First-principles data

Within DFT (PBEsol), tetragonal CoAgRu in I4mm, tetragonal is found to have a density of 11.09 g/cm³, a mean distance to the nearest neighbour of 2.500 Å, a lattice constant a of 2.657 Å, a lattice constant c of 11.37 Å and a mean distance from the Ru site to its 12 nearest neighbours of 2.649 Å.
hexagonal WCr3N4 in P-6m2, hexagonal was studied in DFT (PBE) (remark: doubtful), where its density equals 9.364 g/cm³, its mean distance to the nearest neighbour equals 2.061 Å, its lattice constant a equals 2.771 Å, its lattice constant c equals 10.55 Å and its mean distance from the Cr site to its 6 nearest neighbours equals 2.060 Å.
orthorhombic HfTaSi in Pnma, orthorhombic was studied in DFT (PBEsol), where its density equals 12.47 g/cm³, its mean distance to the nearest neighbour equals 2.628 Å, its lattice constant a equals 6.909 Å, its lattice constant b equals 3.573 Å, its lattice constant c equals 8.363 Å and its mean distance from the Ta site to its 6 nearest neighbours equals 2.668 Å.
Measurements on GaN (wurtzite, P63mc) find a density of 6.15 g/cm³ (300 K). hexagonal gallium(III) nitride in P-6m2, hexagonal was studied in rev-vdW-DF2, where its density equals 5.098 g/cm³, its mean distance to the nearest neighbour equals 1.858 Å, its lattice constant a equals 3.218 Å, its lattice constant c equals 6.083 Å and its mean distance from the Ga site to its 3 nearest neighbours equals 1.858 Å.
Within DFT (PBEsol), tetragonal RuCoNi in I4mm, tetragonal is found to have a density of 10.66 g/cm³, a mean distance to the nearest neighbour of 2.478 Å, a lattice constant a of 2.552 Å and a mean distance from the Ru site to its 12 nearest neighbours of 2.536 Å.
In the lab, Zr3N4 (phase not stated) shows a density of 5.9 g/cm³. spinel zirconium(IV) nitride was studied in DFT-LDA, where its density equals 6.022 g/cm³, its mean distance to the nearest neighbour equals 2.102 Å, its lattice constant a equals 8.993 Å and its mean distance from the Zr site to its first shell of neighbours equals 2.152 Å.
Within DFT (PBEsol), orthorhombic Na3SbAs2Br2 in Fmm2, orthorhombic is found to have a density of 4.048 g/cm³, a mean distance to the nearest neighbour of 2.789 Å, a lattice constant a of 9.261 Å, a lattice constant b of 12.27 Å, a lattice constant c of 7.227 Å and a mean distance from the Br site to its 6 nearest neighbours of 2.992 Å.
cubic Fe3Sn in Fm-3m, cubic was studied in DFT (PBEsol), where its density equals 9.191 g/cm³, its mean distance to the nearest neighbour equals 2.561 Å, its lattice constant a equals 5.914 Å and its mean distance from the Sn site to its 8 nearest neighbours equals 2.561 Å.